Calculated properties

CoLuRh [Imma] (biaxially strained by -3% in the (001) plane) was studied in PBEsol, where its net magnetization equals 0.20 μB per atom.